First-principles data

With HISS, we obtain for arsenic vacancy near the HfO$_2$/GaAs(110) interface (5.0 Å deep in GaAs, measured from interface 1 (upper (110) face of GaAs against HfO$_2$), 4 Ga neighbours) (remark: one site in one model; one charge is only metastable; the same calculation in HSE06 missed its lab check) a transition level above valence band of GaAs (+2/+1) of -0.01 eV. With HSE06, we obtain for a near-interface interstitial H atom in the pseudomorphic Al$_{0.25}$Ga$_{0.75}$As-on-GaAs(001) stack (site 7.0 Å into the GaAs layer from interface 2, +1 charge state bonded to 1 As + 1 Ga, -1 charge state bonded to 1 Ga) (remark: one site in one model; its depth differs with its charge; this method missed its lab check) a transition level above valence band of GaAs (+1/-1) of 0.80 eV, a transition level below conduction band of GaAs (+1/-1) of 0.45 eV, a transition level above valence band of Al0.25Ga0.75As (+1/-1) of 0.94 eV and a transition level below conduction band of Al0.25Ga0.75As (+1/-1) of 0.63 eV. With HSE06, we obtain for an As vacancy near the interface of Al2O3 on Ga-terminated GaAs(001) (1.7 Å into the GaAs from interface 1, the upper cation-terminated (001) face of GaAs against Al2O3) (remark: one site in one model; includes a wider rearrangement of the stack; this method missed its lab check) a transition level above valence band of GaAs (+1/-1) of 0.92 eV. With TASK, we obtain for V_P close to the coherent In$_{0.5}$Ga$_{0.5}$P/GaAs(001) heterointerface, In$_{0.5}$Ga$_{0.5}$P strained to GaAs (z = 3.5 Å into In$_{0.5}$Ga$_{0.5}$P, with z = 0 at interface 1, site surrounded by 2 Ga and 2 In nearest neighbours) (remark: one site in one model; includes a wider rearrangement of the stack; not converged with the cell's size; the same calculation in HSE06 missed its lab check) a transition level above valence band of GaAs (-1/-3) of 1.34 eV.